Calculated properties

| Crystal | Symmetry | Case | Theory | Remark | Result |
|---|---|---|---|---|---|
| a-HfO2 (6.7 OH/nm²) | - | Si atom (bonded to 3 H and N) of intact adsorbed SiH3(NMe2), adsorbate coverage of 0.84 per nm² | r²SCAN ΔSCF on r²SCAN+rVV10 geometries | not checked against measurements; one small patch, and a learned potential made the glass | core-level Si 2p3/2 binding-energy shift (relative to Si bonded to 3 H and N in gaseous SiH3(NMe2)) -0.78 eV; initial-state part of the Si 2p3/2 shift (relative to Si bonded to 3 H and N in gaseous SiH3(NMe2)) 0.47 eV; final-state (screening) part of the Si 2p3/2 shift (relative to Si bonded to 3 H and N in gaseous SiH3(NMe2)) -1.25 eV |
| 4H-carborundum | P63mc, hexagonal | fluorine-phosphorus pair (FC–PC), 4H polytype, charge +1, spin 1/2, on the quasi-cubic site of C and the quasi-cubic site of C, about C1 symmetry, nucleus: Si with 3 C at 1.86 to 1.88 Å, with the most spin | r²SCAN on HSE06 geometries | - | Voronoi atomic spin population ρ 0.407 electrons |